Formula  Space group  Functional  Nearest neighbours (Si–O) [Å]  Nearest neighbours (Ca–O) [Å]
K2NiF4-type Ca2SiO4  I4/mmm  r2SCAN  1.78  2.31